aqueous cleavage of the Si-N bond of Si(OH)2-NH in the ring Si(OH)2NH(SiH2NH)2 (a cluster model of silicon nitride) by F⁻, 1 M etchant, 3 more waters treated explicitly, associative channel
functional: ωB97M-V/SMD//B3LYP-D4
remark: this method missed its lab check
relative electronic energy of the pre-reactive complex (separated reactants set to zero): -56.4 kJ/mol
electronic energy of TS1 (Si–F bond formation) relative to the isolated reactants: -36.2 kJ/mol
electronic energy of the first intermediate (adduct) relative to the separated reactants: -44.3 kJ/mol
E_el(TS2, H transfer) − E_el(separated reactants): -5.2 kJ/mol
E_elec rel. to isolated reactants (2nd intermediate, adduct): -21.4 kJ/mol
E_elec of the Si–N cleavage/H-transfer transition state TS3 relative to the sum of the isolated reactant energies: -15.8 kJ/mol

Pb-site Ca dopant at a head-to-tail 90° domain wall on the (101) plane of tetragonal PbTiO3, defect at (0, 0, 0) in the nonpolar prototype cell, charge 0, areal density on the wall of 1 per 89 Å²
functional: PBEsol on r2SCAN+rVV10 geometries
remark: not checked against measurements
binding energy of the defect to the domain wall, positive for attraction: 0.001 eV
magnitude of ΔE between the domains on either side of the wall: 0.002 eV

clean p(2×2)-reconstructed Ge(100) surface with asymmetric dimers, reaction SiH4 → SiH3* + H*, supercell area of 1.28 nm²
functional: rev-vdW-DF2//r2SCAN+rVV10
remark: r2SCAN+rVV10 missed its lab check on barriers; a lower path may exist
ΔE‡ (from the adsorbed state): 0.67 eV
saddle-point energy relative to the isolated reactants: 0.38 eV

orthorhombic HfO2 (space group Pca2_1), O_i-H_i pair, charge 0, spin 1/2, about C1 symmetry, nucleus: Hf with 7 O at 2.09 to 2.21 Å, 3.6 Å from the atom with the most spin
functional: DD-PBE0 on HSE06 geometries
remark: this charge is never the stable one; the electron may be partly the host's own; the isotropic part lacks core polarization
¹⁷⁷Hf Fermi contact hyperfine interaction: -10.9 MHz
axial part (A∥ − A_iso)/2 of the ¹⁷⁷Hf hyperfine tensor: 0.78 MHz

(2×1)-reconstructed Si(100) carrying one H on every dimer atom, etch step (*Si)2(*SiH)Si(OH) + H2O2(g) → (*Si)2Si(OH)2 + *SiH(OH) (H2O2 breaking the Si-Si dimer bond), cell area 1.18 nm²
functional: r2SCAN+rVV10
zero-point correction to the adsorption energy before reaction: 0.07 eV
ZPE correction to the reaction energy (separated reactants → product): 0.07 eV

loss of one H atom from adsorbed N2H4 to the Mo(321) surface, leaving NH2NH* and H*
functional: r2SCAN+rVV10//rev-vdW-DF2
remark: the same calculation in rev-vdW-DF2 missed its lab check
transition-state energy relative to the adsorbed reactant: 0.65 eV
E_TS − E(gas-phase reactant): -1.41 eV

180° polarization domain wall on the (010) plane of orthorhombic Hf0.5Zr0.5O2 (space group No. 29, Pca2_1), with the tetragonal pattern reversed and the polar layers in register, which is locally Pbca, cations ordered in planes that alternate along a
functional: LDA on r2SCAN+rVV10 geometries
remark: not checked against measurements
domain wall energy density: -33.1 mJ/m²
collective domain-wall motion barrier (one step, O crossing the cation plane): 220.3 mJ/m²

rock-salt MgO, N_O center, charge 0, spin 1/2, about D3d symmetry, nucleus: O with 6 Mg at 2.10 to 2.12 Å, 2.96 Å from the atom with the most spin, mean of 6 alike
functional: PBEsol on HSE06 geometries
¹⁷O A_iso: -4.28 MHz
b(¹⁷O) in A∥ = a + 2b: -6.15 MHz
nuclear quadrupole coupling constant of ¹⁷O: -0.50 MHz
local spin population from Voronoi analysis: 0.037 electrons